formula & symmetry & case & method & remark & result \\
\hline
cubic perovskite barium stannate & - & Ca substitutional on Sn, 1 in 8 & DFT (PBEsol) & doubtful: the moment doesn't fit the electron count, so bands are partly filled on this k-mesh & total magnetization of the cell 0.683 μB; max. atomic spin moment m_s 0.049 μB \\
alumina (Al2O3) & Pm, #6 & Hg substitutional on Al (site 6 of 6), 1 in 12 & WC & - & total magnetization of the cell 1 μB; max. atomic spin moment m_s 0.230 μB \\
zirconium titanium chromium nitride Zr2Ti3CrN6 & C2/m, #12 & neutral Cr antisite on the Zr site, 24-atom cell & hybrid DFT (HSE06) & doubtful & total magnetization of the cell 5.95 μB; max. atomic spin moment m_s 2.603 μB \\
Al6P3AsSb2 & Pm, #6 & neutral Sb vacancy (site 2 of 2), 24-atom cell & DFT (r2SCAN) & - & total magnetization of the cell 1.001 μB; max. atomic spin moment m_s 0.065 μB \\
aluminum tantalum niobium oxide Al2TaNbO8 & C2, #5 & neutral Ta antisite on the Al site (site 1 of 2), 24-atom cell & DFT-LDA & doubtful: the moment doesn't fit the electron count, so bands are partly filled on this k-mesh & total magnetization of the cell 0.642 μB; max. atomic spin moment m_s 0.487 μB \\
open-framework Si (Si24) & Cmcm & Re substituting for Si (site 2 of 3), 1 in 36 & r2SCAN+rVV10 & - & total magnetization of the cell 1 μB; max. atomic spin moment m_s 0.616 μB \\
scandium indium aluminum nitride ScIn2AlN4 & P3m1, #156 & neutral Al vacancy, 32-atom cell & DFT (PBEsol) & doubtful: the moment doesn't fit the electron count, so bands are partly filled on this k-mesh & total magnetization of the cell 1.249 μB; max. atomic spin moment m_s 0.392 μB \\
ilmenite-type CuVO3 & R-3 & Rh substituting for Cu, 1 in 8 & r2SCAN+D3(BJ)-ATM & - & total magnetization of the cell 2 μB; max. atomic spin moment m_s 0.628 μB \\
cadmium ferrite (CdFe2O4) & I4_1/amd, #141 & neutral O self-interstitial, 28-atom cell & DFT-LDA & - & total magnetization of the cell 0.015 μB; max. atomic spin moment m_s 3.966 μB \\
Ga2Al2P3As & P3m1 & neutral Al vacancy (next to 4 P), 32-atom cell & DFT-LDA & doubtful: the moment doesn't fit the electron count, so bands are partly filled on this k-mesh & total magnetization of the cell 1.104 μB; max. atomic spin moment m_s 0.421 μB \\
In3Al3P2As4 & P3m1, #156 & Si substitutional on P (next to 4 Al), 1 in 6 & hybrid DFT (HSE06) & doubtful & total magnetization of the cell 0.000 μB; max. atomic spin moment m_s 0.061 μB \\
Al7As4Sb3 & Imm2, #44 & neutral Al vacancy (site 1 of 4), 28-atom cell & DFT (PBEsol) & doubtful & total magnetization of the cell 0.218 μB; max. atomic spin moment m_s 0.040 μB \\
cadmium cyanamide (CdCN2) & R-3m, #166 & Ge substitutional on N, 3.85% Ge & hybrid DFT (HSE06) & - & total magnetization of the cell 1 μB \\
magnesium manganese nitride Mg3MnN3 & P3, #143 & neutral Mn vacancy, 42-atom cell & MGGAC & doubtful: the moment doesn't fit the electron count, so bands are partly filled on this k-mesh & total magnetization of the cell 0.815 μB; max. atomic spin moment m_s 1.984 μB \\
rubidium ruthenium chloride RbRuCl6 & R-3m, #166 & Br substitutional on Cl, 1 in 24 & DFT (PBEsol) & - & total magnetization of the cell 0.000 μB; max. atomic spin moment m_s 1.644 μB \\
potassium chromium oxide KCr3O8 & P-1, #2 & neutral Cr vacancy (6-fold site), 36-atom cell & DFT (r2SCAN) & - & total magnetization of the cell 3 μB; max. atomic spin moment m_s 1.419 μB \\
Sr2FeAs2O6 & C2/m, #12 & neutral Sr vacancy, 33-atom cell & hybrid DFT (HSE06) & - & total magnetization of the cell 14 μB; max. atomic spin moment m_s 4.158 μB \\
scandium oxyfluoride (ScOF) & P4_12_12, #92 & Cl substitutional on O, 12.5% Cl & DFT (r2SCAN) & - & total magnetization of the cell 1 μB; max. atomic spin moment m_s 0.303 μB \\
HfSn4SSe9 & - & P substitutional on Se (site 2 of 9) in a sheet, 1 in 18 & DFT (PBEsol) & doubtful & total magnetization of the cell 0.324 μB; max. atomic spin moment m_s 0.091 μB \\
barium scandium bismuth oxide Ba2ScBiO6 & R-3, #148 & neutral Li interstitial, 30-atom cell & DFT (PBEsol) & doubtful: the moment doesn't fit the electron count, so bands are partly filled on this k-mesh & total magnetization of the cell 0.634 μB; max. atomic spin moment m_s 0.102 μB \\
Pb8SSe6Te & Cmmm, #65 & Sb substitutional on Se (site 2 of 2), 1 in 12 & DFT (r2SCAN) & doubtful & total magnetization of the cell 0.334 μB; max. atomic spin moment m_s 0.107 μB \\
chalcopyrite CuGaS2 & I-42d & C substituting for S, 1 in 16 & Hartree-Fock & - & total magnetization of the cell 0.000 μB; max. atomic spin moment m_s 0.660 μB \\
calcium magnesium selenide Ca2MgSe3 & Immm, #71 & As substitutional on Se (site 2 of 2), 1 in 15 & DFT-LDA & doubtful: the moment doesn't fit the electron count, so bands are partly filled on this k-mesh & total magnetization of the cell 0.850 μB; max. atomic spin moment m_s 0.215 μB \\
Zn3MoN4 & Pmn21 & Si substituting for N (site 2 of 3), 1 in 16 & DFT (r2SCAN) & - & total magnetization of the cell 1 μB; max. atomic spin moment m_s 0.231 μB \\